First-principles data

When Nb5O9 (P-1) is calculated with HSE06, the sizes of the largest moments within atomic spheres (Nb) is 0.53 μB.
When Sc2CoAl3 (P63/mmc) is calculated with r2SCAN, the plasma frequency is 1.85 eV, the rms Fermi velocity is 3.34 ×10⁵ m/s, the resistivity times mean free path is 51.9 ×10⁻¹⁶ Ω m², the lowest plasma frequency is 1.62 eV, the highest plasma frequency is 2.24 eV and the resistivity times mean free path along best axis is 36.2 ×10⁻¹⁶ Ω m².
Experiment gives PbO2 (tetragonal, P42/mnm) a formation enthalpy of -277 kJ/mol. When PbO2 (P21/m) is calculated with r²SCAN+rVV10, the formation energy is -0.88 eV/atom.
We ran r²SCAN+rVV10 on C11H10O2 (P-1) and found that its hole mass (along b) is 2.1 m_e.
When HgCd2 (I4/mmm) is calculated with r2SCAN, the interband ε2 (3 eV) is 5.9 and the interband ε2 (5 eV) is 1.1.
We ran r2SCAN on YZrZn17 (R3m) and found that its states at the Fermi level per eV per atom of its element (Y 4d) is 0.59, its states at the Fermi level per eV per atom of its element (Zr 4d) is 0.74 and its states at the Fermi level per eV per atom of its element (Zn 3d) is 0.005.
When Mn4B3 (Pnma) is calculated with r2SCAN, the mean Bader basin volume (Mn) is 9.4 Å³ and the mean Bader basin volume (B) is 8.3 Å³.
When CaYCu2Si2 (P-3m1) is calculated with r2SCAN, the colour CIELAB (L*) is 81, the colour CIELAB (a*) is -3, the colour CIELAB (b*) is 16 and the colour CIELAB (C*) is 17.